Computed values

Pt₂Ca₂Ge in #15 / r2SCAN / elastic constant (C11) 167 GPa / elastic constant (C12) 64.9 GPa / elastic constant (C13) 66.6 GPa / elastic constant (C22) 113 GPa / elastic constant (C23) 57.4 GPa / elastic constant (C33) 127 GPa
Ga₅CuRu₄ in #123 / r2SCAN / electrons per atom (filled shells, Ga 4p) 2.1 / band centre from the Fermi level (filled shells, Ga 4p) -4.16 eV
C₄H₁₂CoO₉ in #9 / r2SCAN+U+rVV10 / magnetisation 0.16 T
TlCuCr4Se8 in F-43m / r2SCAN / band centre from the Fermi level (filled shells, Cr 3d) -2.30 eV / electrons per atom (filled shells, Se 4p) 4.6 / band centre from the Fermi level (filled shells, Se 4p) -3.09 eV
Ba2AuIn3Sn4 in P-4m2 / r2SCAN / reflectance (450 nm) 57 % / reflectance (550 nm) 57 % / reflectance (633 nm) 59 % / reflectance (650 nm) 60 %
Ir₂Sm₃Si₂ in #63 / r2SCAN / interband ε2 (3 eV) 13 / interband ε2 (5 eV) 8.5
Cs4Pr6C2I13 in I41/amd / r2SCAN+rVV10 / energy of formation -1.54 eV/atom
GaFrSeS in #2 / r2SCAN+rVV10 shifted to the HSE06 gap / refractive index at long wavelengths 2.09 / electronic permittivity 4.37 / refractive index at 589 nm 2.17 / birefringence at long wavelengths 0.143 / birefringence at 589 nm 0.162 / Abbe number 18
C₈H₂₄As₆BiN₂RbS₁₂ in #148 / r2SCAN+rVV10 / hole mass (in the ab plane) 3.8 m_e
SrMn₃As₃O₁₂ in #74 / r2SCAN+U / mean Bader basin volume (Sr) 18.0 Å³ / mean Bader basin volume (Mn) 9.4 Å³ / mean Bader basin volume (As) 7.7 Å³ / mean Bader basin volume (O) 15.2 Å³
Ca2Al in I4/mmm / r2SCAN / mean Bader charge (Ca) 1.16 e / mean Bader charge (Al) -2.33 e
Ca5AgGa2 in I4/mcm / r2SCAN / states at the Fermi level 0.70 per eV per atom